Compound  Theory  Remark  Result
hexagonal AlN(10-10) grown on monoclinic InGa$_3$N$_4$(010) [wurtzite (11-20)], coincidence cell 2  r²SCAN+rVV10  -  interfacial work of separation 1.91 J/m2; shortest distance across the interface 1.88 Å; interface dipole (ID) -0.148 eV
Ru(0001)/ZrSiO$_4$(100)  r²SCAN+rVV10  this method failed a lab check: a work of adhesion's change between two substrates  interfacial work of separation 1.10 J/m2; min(W$_{sep}$, 2γ_metal) 1.10 J/m2; contact angle θ 131 deg
rhombohedral Al$_2$O$_3$(0001) grown on trigonal BaMg$_2$Bi$_2$(0001)  r²SCAN+rVV10  -  interfacial work of separation 1.94 J/m2; shortest distance across the interface 2.25 Å; interface dipole (ID) -0.599 eV
Cu(001)/TaC(110)  r²SCAN+rVV10  -  interfacial work of separation 3.61 J/m2; min(W$_{sep}$, 2γ_metal) 3.61 J/m2; contact angle θ 38.3 deg; interfacial spacing d 1.89 Å
tetragonal HfSiS(001) grown on cubic BeS(100)  r²SCAN+rVV10  this method failed a lab check: work of separation  interfacial work of separation 0.778 J/m2
scheelite-type CaWO$_4$(001) grown on monoclinic HfS$_3$(001)  r²SCAN+rVV10  -  interfacial work of separation 0.253 J/m2; shortest distance across the interface 2.98 Å; interface dipole (ID) 0.180 eV
hexagonal WC(10-11) grown on cubic Cu$_3$Au(100)  r²SCAN+rVV10  -  interfacial work of separation 3.64 J/m2; shortest distance across the interface 2.08 Å; contact potential across the interface -0.402 eV
cubic BaF$_2$(111) grown on orthorhombic Ag$_5$SbS$_4$(110), coincidence cell 2  r²SCAN+rVV10  -  interfacial work of separation 0.246 J/m2; shortest distance across the interface 2.42 Å; interface dipole (ID) -0.299 eV
P21/m MoTe2(001) on Fm-3m ZrO2(111)  r²SCAN+rVV10  this method failed a lab check: work of separation  interfacial work of separation 0.450 J/m2
face-centered cubic Au(111) grown on TiO$_2$(101) [I4$_1$/amd]  r²SCAN+rVV10  this method failed a lab check: work of separation  interfacial work of separation 0.576 J/m2
tetragonal LaOCl(001) grown on rhombohedral InSe(0001)  r²SCAN+rVV10  -  interfacial work of separation 0.188 J/m2; shortest distance across the interface 3.45 Å; interface dipole (ID) 0.0733 eV
cubic CdTe(111)B grown on orthorhombic Ca$_2$Ge(001), coincidence cell 2  r²SCAN+rVV10  -  interfacial work of separation 1.25 J/m2; shortest distance across the interface 2.83 Å; interface dipole (ID) 1.80 eV
rhombohedral CdCl$_2$(0001) grown on cubic CaTe(100)  r²SCAN+rVV10  -  interfacial work of separation 0.199 J/m2; shortest distance across the interface 3.27 Å; interface dipole (ID) -0.287 eV
cubic RbF(100) grown on rhombohedral Ba$_2$NF(10-14)  r²SCAN+rVV10  -  interfacial work of separation 0.628 J/m2; shortest distance across the interface 2.74 Å; interface dipole (ID) -0.981 eV
Hf(0001)/baddeleyite-type HfO$_2$(001)  r²SCAN+rVV10  this method failed a lab check: a work of adhesion's change between two substrates  interfacial work of separation 2.66 J/m2; min(W$_{sep}$, 2γ_metal) 2.66 J/m2; contact angle θ 76.9 deg
P4/mmm FePt(001) on Pnma CaZrO3(100)  r²SCAN+rVV10  this method failed a lab check: work of separation  interfacial work of separation 2.06 J/m2
tetragonal HgI$_2$(001) grown on triclinic Ca$_2$V$_2$O$_7$(101), coincidence cell 3  r²SCAN+rVV10  -  interfacial work of separation 0.184 J/m2; shortest distance across the interface 2.88 Å; interface dipole (ID) -0.132 eV
α-Th(111) grown on hexagonal AlN(0001)B, coincidence cell 2  r²SCAN+rVV10  this method failed a lab check: work of separation  interfacial work of separation 3.20 J/m2
orthorhombic FeAl$_3$Si$_2$(100) grown on tetragonal LaCuOS(101)  r²SCAN+rVV10  this method failed a lab check: work of separation  interfacial work of separation 1.33 J/m2
cubic NaBr(100) grown on cubic GeTe(100), coincidence cell 2  r²SCAN+rVV10  -  interfacial work of separation 0.244 J/m2; shortest distance across the interface 3.43 Å; interface dipole (ID) -0.0797 eV
Y(0001) on LiYF4(112) (scheelite structure)  r²SCAN+rVV10  this method failed a lab check: a work of adhesion's change between two substrates  interfacial work of separation 0.960 J/m2; min(W$_{sep}$, 2γ_metal) 0.957 J/m2; contact angle θ 102 deg
face-centered cubic Pt(111) grown on rhombohedral NaTlO$_2$(10-14)  r²SCAN+rVV10  this method failed a lab check: work of separation  interfacial work of separation 1.34 J/m2
CuAu(101) on MgTiO3(10−14) (ilmenite structure)  r²SCAN+rVV10  this method failed a lab check: a work of adhesion's change between two substrates  interfacial work of separation 0.780 J/m2; min(W$_{sep}$, 2γ_metal) 0.775 J/m2; contact angle θ 117 deg
hexagonal La(0001) grown on cubic CaF$_2$(111), coincidence cell 2  r²SCAN+rVV10  this method failed a lab check: work of separation  interfacial work of separation 0.636 J/m2
Fm-3m NaBr(100) on P63/mmc BN(0001)  r²SCAN+rVV10  -  interfacial work of separation 0.232 J/m2; shortest distance across the interface 3.50 Å; interface dipole (ID) 0.225 eV
β-Ta$_2$N(10-10) grown on t-ZrO$_2$(001)  r²SCAN+rVV10  this method failed a lab check: work of separation  interfacial work of separation 3.14 J/m2
cubic KMgF$_3$(100) grown on cubic CsH(100)  r²SCAN+rVV10  -  interfacial work of separation 0.766 J/m2; shortest distance across the interface 1.93 Å; interface dipole (ID) 1.41 eV
F-43m CdS(110) on Fd-3m Y2Ti2O7(110)  r²SCAN+rVV10  -  interfacial work of separation 0.505 J/m2; shortest distance across the interface 2.22 Å; interface dipole (ID) 1.06 eV
cubic MgSe(100) grown on monoclinic Ga$_2$O$_3$(100)  r²SCAN+rVV10  -  interfacial work of separation 0.422 J/m2; shortest distance across the interface 2.20 Å; interface dipole (ID) 0.0583 eV
Fm-3m CaF2(111) on Pc Ag2ZnSiS4(010)  r²SCAN+rVV10  -  interfacial work of separation 0.469 J/m2; shortest distance across the interface 2.05 Å; interface dipole (ID) -1.05 eV
trirutile-type Bi$_2$MgO$_6$(101) grown on rhombohedral Ga$_2$O$_3$(01-12), coincidence cell 2  r²SCAN+rVV10  -  interfacial work of separation 1.95 J/m2; shortest distance across the interface 1.91 Å; interface dipole (ID) -0.0322 eV
cubic CdF$_2$(111) grown on orthorhombic La$_3$TaO$_7$(110)  r²SCAN+rVV10  -  interfacial work of separation 1.30 J/m2; shortest distance across the interface 2.11 Å; interface dipole (ID) 2.54 eV